AgPtSr₂N (#123)
functional: r2SCAN+SOC
near-Fermi-level density of states (DOS, window half-width ≈ 0.2 eV): 0.358 states/eV per atom